4H-SiC (P63mc) with O on 2.78% of the C sites (1.3×10²¹ cm⁻³), periodic array of neutral dopants, site beside 4 Si (quasi-cubic), at the undoped r2SCAN lattice, site symmetry m, no spin-orbit coupling
functional: r²SCAN
remark: not checked against measurements; another form is close in energy, and other methods may prefer it
calculated mean in-gap impurity-band position ⟨E$_{IB}$⟩ − E$_{VBM}$: 1.19 eV
calculated E$_{bottom}$(in-gap impurity band) − E$_V$: 0.96 eV
calculated upper edge of the in-gap impurity band relative to the VBM: 1.35 eV
in-gap impurity band filling: 100 %
O contribution to the impurity band in the band gap: 19 %
fraction of the in-gap impurity band localized on the nearest neighbors of O: 38 %

4H-SiC (P63mc) at a substitutional Se doping level of 7.6×10²⁰/cm³ (1.56% of C lattice sites), dopants neutral and periodically repeated, site with 4 Si nearest neighbours (hexagonal), cell held at the undoped r2SCAN lattice, Wyckoff site symmetry m, SOC off
functional: HSE06 on r2SCAN geometries
remark: not checked against measurements; another form is close in energy, and other methods may prefer it
calculated mean in-gap impurity-band position ⟨E$_{IB}$⟩ − E$_{VBM}$: 2.29 eV
calculated E$_{bottom}$(in-gap impurity band) − E$_V$: 1.97 eV
calculated upper edge of the in-gap impurity band relative to the VBM: 2.41 eV
in-gap impurity band filling: 100 %
Se contribution to the impurity band in the band gap: 3 %
fraction of the in-gap impurity band localized on the nearest neighbors of Se: 26 %

SiGe (F-43m) with O on 3.12% of the Si sites (7.3×10²⁰ cm⁻³), ordered alloy, periodic array of neutral dopants, at the undoped r2SCAN lattice, site symmetry 3m, no spin-orbit coupling
functional: r²SCAN
remark: not checked against measurements; another form is close in energy, and other methods may prefer it
calculated mean in-gap impurity-band position ⟨E$_{IB}$⟩ − E$_{VBM}$: 0.70 eV
calculated E$_{bottom}$(in-gap impurity band) − E$_V$: 0.26 eV
calculated upper edge of the in-gap impurity band relative to the VBM: 0.86 eV
in-gap impurity band filling: 0.0 %
O contribution to the impurity band in the band gap: 5 %
fraction of the in-gap impurity band localized on the nearest neighbors of O: 44 %